Calculated properties

| Formula | Space group | Method | Remark | Formation energy [eV/atom] |
|---|---|---|---|---|
| tetragonal Os2Rh5Cu | I4/mmm | r²SCAN | doubtful: it includes the strain energy of another functional's geometry | 0.21 |